At the ωB97X-D3(BJ) level, gaseous Nb(iPr)F4⁻ (doublet, anion of: tetrafluoro(isopropyl)niobium) shows a lowest Hirshfeld spin population (Nα − Nβ) on one F atom of 0.01 and a highest Hirshfeld atomic spin density on any F atom of 0.06.